HSE06-D3(BJ)//r2SCAN+rVV10 with a ωB97M-V cluster correction run on α-cristobalite SiO2(101) slab with 4.9 single Si–OH groups per square nanometer of surface, reaction O-GeCl3* + H2O → O-GeCl2(OH)* + HCl (co-reactant's ligand exchange; following O-H* + GeCl4 → O-GeCl3* + HCl; the grafted Ge is bonded to one O of the surface), periodic cell with a 1.63 nm² cross section (remark: not checked against measurements) finished: adsorption energy before reaction (negative if bound) = -0.73 eV, reaction energy (from the separated reactants to the separated products) = 0.07 eV, reaction energy (from the separated reactants to the adsorbed products, before desorption) = -0.35 eV, desorption energy of the gaseous product = 0.42 eV